Simulation summary

Sn2P2Se6 in P21/c / r²SCAN+rVV10 / electron mass (at 6° from the normal to the bc plane): 0.26 m_e / electron mass (at 6° from c): 1.3 m_e / electron mass (along b): 2.0 m_e
La₅NiZn₄ in P4/mmm, tetragonal / r2SCAN / states at the Fermi level per eV per atom of its element (La 5d): 1.17 / states at the Fermi level per eV per atom of its element (La 4f): 0.12 / states at the Fermi level per eV per atom of its element (Ni 3d): 0.44 / states at the Fermi level per eV per atom of its element (Zn 3d): 0.018
In(SH)Se in Cmc2₁, orthorhombic / r²SCAN+rVV10 shifted to the HSE06 gap / refractive index at long wavelengths: 2.47 / electronic permittivity: 6.09 / refractive index at 589 nm: 2.66 / birefringence at long wavelengths: 0.103 / birefringence at 589 nm: 0.182 / onset of direct absorption at 1 per μm: 2.47 eV
C12H22Co5O14 in P-1 / r²SCAN+rVV10 / electrons per atom (filled shells, O 2p): 4.9 / band centre from the valence band top (filled shells, O 2p): -5.21 eV
FeRh₃Ga₂ in P3̄m1, trigonal / r2SCAN / elastic constant (C11): 323 GPa / elastic constant (C12): 185 GPa / elastic constant (C13): 140 GPa / elastic constant (C33): 361 GPa / elastic constant (C44): 72.3 GPa / elastic constant (C14): -31.9 GPa
Nb4Co5Bi5 in I-4 / r2SCAN / bulk modulus: 135 GPa
Nd₂Co₃Al₉ in Cmcm, orthorhombic / r2SCAN / mean Bader basin volume (Nd): 19.3 Å³ / mean Bader basin volume (Co): 25.5 Å³ / mean Bader basin volume (Al): 12.3 Å³
TlCaNdCl6 in P-31c / r²SCAN+rVV10 / mean electron effective mass: 2.50 m_e
CuTeSe₃ in P1̄, triclinic / r²SCAN+rVV10 / mean Bader charge (Cu): 0.51 e / mean Bader charge (Te): 0.66 e / mean Bader charge (Se): -0.39 e
Sc₂NbRu₅Si₂ in P4/mbm, tetragonal / r2SCAN / mean interband ε2 from 800 to 2500 nm: 15
La₈Sn₅S in I4̄, tetragonal / r2SCAN / plasma frequency: 1.41 eV / rms Fermi velocity: 2.03 ×10⁵ m/s / resistivity times mean free path: 53.5 ×10⁻¹⁶ Ω m² / lowest plasma frequency: 1.19 eV / highest plasma frequency: 1.51 eV / resistivity times mean free path along best axis: 47.7 ×10⁻¹⁶ Ω m²
Sc5Mg4Ni in P4/mmm / r2SCAN (remark: metallic, and in good metals electrons carry most of the heat) / bulk over shear modulus: 1.93 / longitudinal sound speed: 5.77 km/s / transverse sound speed: 3.19 km/s / mean sound speed: 3.56 km/s / Debye temperature: 379 K / minimum lattice thermal conductivity: 0.87 W/(m K)
ZnCrPuO₆ in P3̄1c, trigonal / r2SCAN / electron density of states mass: 14 m_e / effective density of conduction states at 300 K: 1.3e+21 per cm³ / distance to the next conduction band of its spin: 0.00 eV / distance to the conduction bottom of the other spin: 0.38 eV / hole mass: 3.7 m_e / hole density of states mass: 6.1 m_e
CuCoF₇ in Imma, orthorhombic / r²SCAN+U / gap slope with pressure: -27.0 meV/GPa / computed gap slope with log volume: 0.40 eV / computed least direct gap slope with log volume: 0.59 eV / log moment slope with log volume: -0.02 / hydrostatic bulk modulus: 14.8 GPa
Ca₂NiSn₂ in C2/m, monoclinic / r2SCAN / plasma frequency: 3.09 eV / rms Fermi velocity: 4.34 ×10⁵ m/s / resistivity times mean free path: 24.6 ×10⁻¹⁶ Ω m² / lowest plasma frequency: 2.16 eV / highest plasma frequency: 4.12 eV / resistivity times mean free path along best axis: 14.5 ×10⁻¹⁶ Ω m²
CoNbTe₂ in P2₁/c, monoclinic / r²SCAN+rVV10 / electrons per atom (filled shells, Te 5p): 4.2 / band centre from the Fermi level (filled shells, Te 5p): -3.66 eV